Computed values

* TaRuP [Pnma, No. 62]: MS-PBEl (remark: doubtful: it includes the strain energy of another functional's geometry) formation enthalpy -0.76 eV/atom